ferroelectric orthorhombic ZrO2, indium-for-zirconium substitution (InZr), substituted fraction x = 1/8 by WC → net spin moment of the cell 0.998 μB
chalcopyrite-type ZnSiP2, hafnium-for-zinc substitution (HfZn), substituted fraction x = 1/8 by TPSS (remark: doubtful) → net spin moment of the cell 0.316 μB, largest spin moment on one atom 0.119 μB
rhombohedral Mo2BaK2O8 in R-3m, rhombohedral, neutral barium antisite on the potassium site (BaK), supercell of 26 atoms by DFT (r2SCAN) → net spin moment of the cell 1 μB, largest spin moment on one atom 0.396 μB
trigonal GaSnTlF6 in P3, trigonal, silver-for-tin substitution (AgSn), substituted fraction x = 1/6 by r2SCAN+rVV10 → net spin moment of the cell 1 μB, largest spin moment on one atom 0.227 μB
monoclinic Mn3K2S4 in P2/c, monoclinic, neutral sulfur vacancy (VS) (site 2 of 2), supercell of 36 atoms by DFT (PBEsol) (remark: not the ground state) → net spin moment of the cell 58 μB, largest spin moment on one atom 4.196 μB
Al6C3N2 in R-3m, Pb substituting for Al (next to 3 C), 1 in 18 by DFT (PBEsol) (remark: doubtful: the moment doesn't fit the electron count, so bands are partly filled on this k-mesh) → net spin moment of the cell 0.562 μB, largest spin moment on one atom 0.017 μB
α-B, substitutional oxygen dopant (OB) (7-fold site), substituted fraction x = 1/48 by DFT (LDA) (remark: doubtful: the moment doesn't fit the electron count, so bands are partly filled on this k-mesh) → net spin moment of the cell 0.851 μB, largest spin moment on one atom 0.144 μB
triclinic Ti2FeO5 in P-1, triclinic, fluorine-for-oxygen substitution (FO) (next to 2 Fe and 2 Ti), substituted fraction x = 1/20 by BEEF-vdW → net spin moment of the cell 1.001 μB, largest spin moment on one atom 3.568 μB
tetragonal Ir7Fe in I4/mmm, tetragonal, manganese-for-iron substitution (MnFe), substituted fraction x = 1/4 by HSEsol (remark: doubtful) → net spin moment of the cell 0.793 μB
Ni2B2ClF9 in P1, far pair by DFT (r2SCAN) (remark: not the ground state) → net spin moment of the cell 8 μB, largest spin moment on one atom 1.765 μB, interaction energy of the pair (negative for attraction) 0.430 eV
monoclinic AlNaSe2 in C2/m, monoclinic, neutral selenium antisite on the sodium site (SeNa), supercell of 48 atoms by DFT (LDA) → net spin moment of the cell 1.001 μB, largest spin moment on one atom 0.317 μB
trigonal ordered Rb1.5Na0.5WO4 in P-3m1, trigonal, tantalum-for-tungsten substitution (TaW), substituted fraction x = 1/6 by LC-ωPBE → net spin moment of the cell 1 μB
monoclinic PtHf3S8 in C2/m, monoclinic, arsenic-for-sulfur substitution (AsS) (site 3 of 4), substituted fraction x = 1/24 by DFT (PBEsol) → net spin moment of the cell 1 μB, largest spin moment on one atom 0.539 μB
monoclinic ordered In0.5Al0.5I2 in P21/m, monoclinic, neutral iodine vacancy (VI) (site 4 of 6), supercell of 24 atoms by rVV10 → net spin moment of the cell 1 μB, largest spin moment on one atom 0.285 μB
orthorhombic SrB4O7 in Pmn21, orthorhombic, hydrogen-for-oxygen substitution (HO) (site 3 of 4), substituted fraction x = 1/28 by r2SCAN+D3(BJ)-ATM → net spin moment of the cell 1 μB, largest spin moment on one atom 0.186 μB
α-Al2O3, iron-for-aluminum substitution (FeAl), substituted fraction x = 1/16 by DFT (PBEsol) (remark: doubtful: two programs disagree under PBEsol) → net spin moment of the cell 5 μB, largest spin moment on one atom 3.992 μB
Cd2Zn5S5Se2 in R3m, Sb substituting for S (site 4 of 5), 1 in 15 by DFT (r2SCAN) → net spin moment of the cell 1 μB, largest spin moment on one atom 0.257 μB
hexagonal Sn6Mn6Sc in P6/mmm, hexagonal, indium-for-tin substitution (InSn) (site 3 of 3), substituted fraction x = 1/18 by DFT (PBEsol) → net spin moment of the cell 37.55 μB, largest spin moment on one atom 2.288 μB
trigonal ordered Cd0.875Hg0.125S0.25Se0.75 in P3m1, trigonal, neutral cadmium vacancy (VCd) (site 2 of 3), supercell of 32 atoms by WC (remark: doubtful: the moment doesn't fit the electron count, so bands are partly filled on this k-mesh) → net spin moment of the cell 0.692 μB, largest spin moment on one atom 0.115 μB
beta′-MoO3 in P21/c, monoclinic, ruthenium-for-molybdenum substitution (RuMo) (site 2 of 2), substituted fraction x = 1/8 by DFT (PBEsol) (remark: doubtful: the moment doesn't fit the electron count, so bands are partly filled on this k-mesh) → net spin moment of the cell 1.333 μB, largest spin moment on one atom 0.489 μB
PdSiS3 in C2/m, Au substituting for Pd, 1 in 6 by DFT (LDA) (remark: doubtful) → net spin moment of the cell 0.204 μB, largest spin moment on one atom 0.057 μB
GeSe2 in I-42d, Pd substituting for Ge, 1 in 16 by DFT (PBEsol) → net spin moment of the cell 2 μB, largest spin moment on one atom 0.365 μB
monoclinic Ag2SiS3 in Cc, monoclinic, cadmium-for-silver substitution (CdAg) (site 1 of 2), substituted fraction x = 1/12 by DFT (r2SCAN) → net spin moment of the cell 1 μB, largest spin moment on one atom 0.193 μB
trigonal Li6NCl3 in P-3m1, trigonal, neutral chlorine antisite on the nitrogen site (ClN), supercell of 40 atoms by DFT (PBEsol) (remark: doubtful: the moment doesn't fit the electron count, so bands are partly filled on this k-mesh) → net spin moment of the cell 1.222 μB, largest spin moment on one atom 0.015 μB